Computed values

WP2 (tungsten diphosphide) (space group #12) (relaxed using the r2SCAN functional, b the shortest axis and a the longest) was studied in r²SCAN, where its product ρλ of resistivity and mean free path (constant mean free path, from the conductivity's mean over directions) equals 27.1 ×10⁻¹⁶ Ω m².